amorphous InGaZnO4 of low density (5.53 g/cm³), O atom (bonded to 3 In and 1 Zn; 3.16 Å from the defect) at interstitial H (charge -1; as a hydroxyl; nearest metals Zn at 2.3 Å, In at 2.5 Å, In at 2.6 Å, In at 3.0 Å and Ga at 3.5 Å) | HSE06 on r²SCAN geometries (remark: such values missed their lab check; a learned potential made the glass; metals trap two of the electrons, and in HSE06 such forms are almost never as stable as charge +1; includes a lasting rearrangement of the glass) | quadrupole coupling C_Q of ¹⁷O 1.98 MHz